Simulation summary

r²SCAN+rVV10 predicts that a free-standing α-Al2O3(01-12) slab (corundum, R-3c) with 8 cation layers (indexing cell 4.8 × 4.8 × 13.0 Å, 2×2 surface supercell, bare faces, 2 Mg-for-Al and 1 O vacancy per 97 Å² cell, dopants in the second cation layer from the surface) (remark: not checked against measurements; includes a move of the O vacancy to the surface) has a mean CN_eff(Mg) of 5.2, a ⟨d_bond⟩ of Mg of 2.022 Å, an avg. Mg partial charge (Bader) of 1.67 e, a smallest magnesium–magnesium spacing of 3.49 Å, a minimum distance between Mg and the oxygen vacancy of 2.07 Å and an average change in the vectors between bonded atoms far from any dopant of 0.00 Å.